Computed values

Crystal; Case; Method; Remark; log10 of net reaction events per site per second at 150 °C, disregarding competing reactions; log10 of net reaction events per site per second at 250 °C, disregarding competing reactions; log10 of net reaction events per site per second at 350 °C, disregarding competing reactions
methylated amorphous SiO2 (a model of SiOCH), with 2.8 Si-CH3 and 1.4 OH per nm²; "reaction [C4H9O3P]H* + Ru(EtCp)2 → [C4H9O3P]Ru(EtCp)* + EtCpH (Ru(EtCp)2 = bis(ethylcyclopentadienyl)ruthenium) at a full inhibitor layer of butylphosphonic acid (bound by BuPO3H2 + OH* → PC4H10O3* + H2O; 0.7 per nm²), 1.45 nm² cell, gas at 10 Pa"; transition-state theory on rev-vdW-DF2//r²SCAN+rVV10; "not checked against measurements; one patch of a glass that a learned potential made; the slab may have a lower form; with estimated vibrations"; -14.1; -11.5; -9.8
clean Ru(0001); "reaction [C6H17N2Si]* + Hf(MeCp)2Me(OMe) → Me* + [C6H17N2Si]Hf(MeCp)2(OMe)* (Hf(MeCp)2Me(OMe) = methoxo(methyl)bis(methylcyclopentadienyl)hafnium) at a full inhibitor layer of bis(dimethylamino)dimethylsilane (bound by SiMe2(NMe2)2 → SiC6H17N2* + ½ H2; 1.9 per nm²), 1.57 nm² supercell, gas pressure 10 Pa"; transition-state theory on optB88-vdW//r²SCAN+rVV10; "not checked against measurements; an unconfirmed saddle; the product can fall back, so it assumes a further step that takes 1 s; with estimated vibrations"; -20.8; -20.2; -19.8
amorphous Si3N4 with 4.3×10¹⁴ cm⁻² NH2 and 4.3×10¹⁴ cm⁻² NH; "reaction [C4H7O2]* + Mo(CO)6 → [C4H7O2]Mo(CO)5* + CO at a full inhibitor layer of butanoic acid (bound by nPrCOOH + NH2* → C4H7O2* + NH3; 4.3 per nm²), less one molecule per cell,, 1.16 nm² supercell, gas pressure 10 Pa"; transition-state theory on rev-vdW-DF2//r²SCAN+rVV10; "not checked against measurements; its edge-sharing tetrahedra may be unusually reactive; one patch of a glass that a learned potential made; the slab has a lower form; with estimated vibrations"; -11.6; -9.5; -8.0